* one Hf atom on a free-standing 1H-WSe2 monolayer with an Se tetravacancy, two adjacent sites vacant in both the top and bottom faces, in its adsorbed configuration: r2SCAN+rVV10 (remark: this method missed its lab check) distance from the sheet's mid-plane 1.85 Å
* Ca adatom on free-standing 1H-MoSe2 monolayer with a Mo monovacancy, in its adsorbed configuration: r2SCAN+rVV10 (remark: this method missed its lab check) distance from the sheet's mid-plane 3.20 Å
* one In atom on free-standing pristine monolayer h-BN, at 2% biaxial tension, at the transition state for crossing the sheet: r2SCAN+rVV10 distance from the sheet's mid-plane 0.70 Å, Bader charge of In 1.15 e, Hirshfeld moment of In 0.09 μB, net spin moment 1 μB, shortest In-N distance 2.06 Å, shortest In-B distance 2.13 Å
* one Na atom on free-standing monolayer 1H-MoSe2 with a vacancy of one Mo and all its six Se neighbours, at its deepest site: r2SCAN+rVV10 distance from the sheet's mid-plane 1.67 Å, Bader charge of Na 0.86 e, Hirshfeld moment of Na 0.01 μB, net spin moment 1 μB, shortest Na-Se distance 3.23 Å, shortest Na-Mo distance 3.60 Å